Simulation summary

Task: estimate the DFT (PBEsol) result for Fe3Pd3Pt2Ni2 (Pm) (+1.8% shear strain between [100] and [010]).
Answer: mean distance to the nearest neighbour 2.505 Å, shortest distance from Fe to its first shell of neighbours 2.412 Å and longest distance from Fe to its first shell of neighbours 2.953 Å

Q: What does hybrid DFT (HSE06) give for AgCdGaTe2Se (Cc) (+3% biaxial strain in the (100) plane, other dimensions held)?
A: The mean distance to the nearest neighbour is 2.624 Å, the shortest distance from Cd to its first shell of neighbours is 2.746 Å and the longest distance from Cd to its first shell of neighbours is 2.959 Å.

Q: What does hybrid DFT (HSE06) give for hexagonal RbGaAsH (P6₃mc) (using the RbAlAsH cell parameters)?
A: The mean distance to the nearest neighbour is 2.130 Å and the mean distance from the Ga site to its first shell of neighbours is 1.641 Å.

Task: estimate the DFT (PBEsol) result for hexagonal RuCo₅Cu₂ (P6̄m2) (+1.12% shear, axes [112̄0] and [0001]).
Answer: mean distance to the nearest neighbour 2.449 Å, shortest distance from Co to its first shell of neighbours 2.404 Å and longest distance from Co to its first shell of neighbours 2.548 Å

Q: What does DFT (PBEsol) give for orthorhombic Rh₃Pd (Imm2) (using the Co₃Pd cell parameters)?
A: The mean distance to the nearest neighbour is 2.514 Å and the mean distance from the Rh site to its 12 nearest neighbours is 2.538 Å.

Q: What does DFT (r2SCAN) give for Cd3N2 (C2/m) (on the lattice of Ca3N2)?
A: The mean distance to the nearest neighbour is 2.261 Å and the mean distance from the Cd site to its first shell of neighbours is 2.557 Å.

Q: What does DFT (r2SCAN) give for La3FeAl2O9 (Cmmm) (+1.6% uniaxial strain along [010], other dimensions held)?
A: The mean distance to the nearest neighbour is 2.054 Å, the shortest distance from La to its first shell of neighbours is 2.667 Å and the longest distance from La to its first shell of neighbours is 2.809 Å.

Q: What does DFT (PBEsol) give for monoclinic Fe₄PtMn₃ (C2/m) (using the Fe₄PtPd₃ cell parameters)?
A: The mean distance to the nearest neighbour is 2.596 Å and the mean distance from the Mn site to its 12 nearest neighbours is 2.650 Å.

Q: What does DFT (r2SCAN) give for SnSi4 (I-4m2) (on the lattice of GeSi4)?
A: The mean distance to the nearest neighbour is 2.341 Å and the mean distance from the Sn site to its 4 nearest neighbours is 2.477 Å.

Task: estimate the rev-vdW-DF2 result for triclinic AlSH (P1) (using the GaSH cell parameters).
Answer: mean distance to the nearest neighbour 1.804 Å and mean distance from the Al site to its 4 nearest neighbours 2.394 Å

Q: What does hybrid DFT (HSE06) give for orthorhombic BaIn₂B₂O₇ (Cmcm) (using the BaGa₂B₂O₇ cell parameters)?
A: The mean distance to the nearest neighbour is 1.673 Å and the mean distance from the In site to its 4 nearest neighbours is 2.021 Å.

Q: What does hybrid DFT (HSE06) give for tetragonal BaYSe₂H (P4/mmm) (using the BaYSe₂F cell parameters)?
A: The mean distance to the nearest neighbour is 2.692 Å and the mean distance from the H site to its 2 nearest neighbours is 2.174 Å.

Q: What does DFT (PBEsol) give for tetragonal NpIr₂Si₂ (P4/nmm) (ε = +2.25% along [001], all other strain components zero) (remark: not the ground state)?
A: The mean distance to the nearest neighbour is 2.549 Å, the shortest distance from Np to its first shell of neighbours is 3.100 Å and the longest distance from Np to its first shell of neighbours is 3.287 Å.

Q: What does DFT (PBEsol) give for BaTaO3 (Pm-3m) (on the lattice of BaPuO3)?
A: The mean distance to the nearest neighbour is 2.354 Å and the mean distance from the Ta site to its 6 nearest neighbours is 2.174 Å.

Task: estimate the DFT (PBEsol) result for tetragonal FePt₃Pd₁₂ (P4/mmm) (using the FePt₃Ni₁₂ cell parameters).
Answer: mean distance to the nearest neighbour 2.503 Å and mean distance from the Pd site to its 12 nearest neighbours 2.526 Å

Q: What does r²SCAN+rVV10 give for monoclinic NiCl₂ (P2₁/c) (using the PdCl₂ cell parameters)?
A: The mean distance to the nearest neighbour is 2.233 Å and the mean distance from the Ni site to its 4 nearest neighbours is 2.234 Å.

Task: estimate the DFT (r2SCAN) result for hexagonal ZrTaGa₄ (P6/mmm) (using the ZrScGa₄ cell parameters).
Answer: mean distance to the nearest neighbour 2.628 Å and mean distance from the Ta site to its 14 nearest neighbours 2.982 Å

Q: What does DFT (r2SCAN) give for Au7Co (Fm-3m) (on the lattice of Ir7Co)?
A: The mean distance to the nearest neighbour is 2.701 Å and the mean distance from the Au site to its 12 nearest neighbours is 2.701 Å.

Task: estimate the DFT (PBEsol) result for orthorhombic Ir₃PdNi₄ (Pmm2) (using the Co₃PdNi₄ cell parameters).
Answer: mean distance to the nearest neighbour 2.397 Å and mean distance from the Ir site to its 12 nearest neighbours 2.520 Å

Q: What does DFT (r2SCAN) give for monoclinic Hf₃Zr₂N₄ (C2/m) ((001) biaxial strain, ε_∥ = +2.4%, ε_⊥ = 0)?
A: The mean distance to the nearest neighbour is 2.242 Å, the shortest distance from N to its first shell of neighbours is 2.208 Å and the longest distance from N to its first shell of neighbours is 2.395 Å.

Q: What does DFT (PBEsol) give for PtAu5 (P-62m) (remark: doubtful)?
A: The mean distance to the nearest neighbour is 2.819 Å and the mean distance from the Au site to its 12 nearest neighbours is 2.868 Å.

Task: estimate the DFT (r2SCAN) result for Al6P3AsSb2 (P3m1) (on the lattice of Ga6P3AsSb2).
Answer: mean distance to the nearest neighbour 2.425 Å and mean distance from the Al site to its 4 nearest neighbours 2.482 Å

Q: What does DFT (r2SCAN) give for orthorhombic W₂Mo₂CrC₅ (Amm2) ((001) biaxial strain, ε_∥ = -4.5%, ε_⊥ = 0)?
A: The mean distance to the nearest neighbour is 2.088 Å, the shortest distance from C to its first shell of neighbours is 2.024 Å and the longest distance from C to its first shell of neighbours is 2.143 Å.

Task: estimate the DFT (r2SCAN) result for Mo4Au3O12 (Im-3) (+2% biaxial strain in the (001) plane, other dimensions held).
Answer: mean distance to the nearest neighbour 2.039 Å, shortest distance from Au to its first shell of neighbours 2.352 Å and longest distance from Au to its first shell of neighbours 2.391 Å